DFT results

monoclinic hafnium oxide (P2$_{1}$/c, no. 14), Y$_{Hf}$-La$_{Hf}$ complex, charge -1, spin 1/2, about C1 symmetry, nucleus: Hf with 7 O at 2.03 to 2.30 Å, 4.0 Å from the atom with the most spin | r2SCAN on HSE06 geometries (remark: this charge is never the stable one; the isotropic part lacks core polarization) | ¹⁷⁷Hf isotropic hyperfine parameter a$_{iso}$: 5.27 MHz | ¹⁷⁷Hf anisotropic hyperfine parameter b (A∥ = a + 2b): 3.39 MHz